According to r2SCAN+D3(BJ), RbHS [No. 63] (+2% (001) biaxial strain) has an ε(0) of 5.7.